{"compound": "fluorite-type CoSi2", "space_group": "Fm-3m", "system": "(110) surface, 7.5 Å film", "method": "DFT (PBEsol)", "surface formation energy [J/m²]": 2.00}